First-principles data

SiCl2F2* → SiCl2F* + F* step on ruthenium/silicon-terminated CsCl-type RuSi(110) by rev-vdW-DF2 (remark: DFT didn't follow the whole path) => stretched Si-F bond length in the TS geometry (bond breaking) 2.13 Å, TS imaginary mode frequency with a frozen slab (absolute value) 107 cm^-1, q_ads(TS), net Bader charge -0.65 e, ZPE correction to the forward barrier -0.05 eV
F atom transfer from adsorbed SiCl2F2 to the Si-terminated TaSi2(10-12) surface, leaving SiCl2F* by rev-vdW-DF2 (remark: the saddle is mainly another motion than the bond's breaking) => stretched Si-F bond length in the TS geometry (bond breaking) 1.73 Å, TS imaginary mode frequency with a frozen slab (absolute value) 46 cm^-1, q_ads(TS), net Bader charge -0.40 e, ZPE correction to the forward barrier -0.03 eV